Simulation summary

Formula	Case	Functional	Remark	Result
Ge at the Σ5 (001) twist grain boundary in bcc Mo	one solute atom per 0.99 nm²	DFT (r2SCAN)	only its sign was checked against measurements	Rice-Wang change in the work of separation per solute atom (negative if embrittling) (solute at its most stable site on either fracture surface) -1.54 eV; change in the work of separation per area (solute at its most stable site on either fracture surface) -0.25 J/m²
boron at the coincidence-lattice interface between Ru(0001) and the Si-terminated (111) face of cubic 3C-SiC	one solute atom per 0.76 nm², matched at 4:3 surface cells, rotated by 30°, SiC strained by 1.4% and 1.4%	DFT-PBEsol	the same calculation in r2SCAN missed its lab check; an idealized interface, with no sites tried inside the SiC; a lower, rearranged form isn't counted	Rice-Wang change in the work of separation per solute atom (negative if embrittling) (solute on the Ru fracture surface) 0.42 eV
Sc at the Rh Σ11 (113) symmetric tilt GB with [1-10] tilt axis (fcc)	one solute atom per 0.84 nm²	DFT-PBEsol	only its sign in r2SCAN was checked against measurements	Rice-Wang change in the work of separation per solute atom (negative if embrittling) (solute at its most stable site on either fracture surface) -0.52 eV
Sn segregated to the coincidence interface between Cu(111) and Ti(0001)	one solute atom per 0.66 nm², matched at 4:3 surface cells, rotated by 30°, Ti strained by -0.6% and -0.6%	RPBE	the same calculation in r2SCAN missed its lab check; an idealized interface, with no sites tried inside the Ti; the conductor would break within itself first	Rice-Wang change in the work of separation per solute atom (negative if embrittling) (solute on the Ti fracture surface) -1.02 eV